crystal & space group & functional & volume [Å³ per atom] \\
\hline
cubic AlBaO₆SbSr & F-43m & r2SCAN meta-GGA & 12.2 \\
monoclinic AlLa₂N₃ & C2/c & r2SCANh & 15.3 \\
orthorhombic GeN₂O₂Zn₃ & Pmc2₁ & HSE06 hybrid DFT & 11.6 \\
orthorhombic Co₄GePt & Amm2 & r2SCAN meta-GGA & 12.1 \\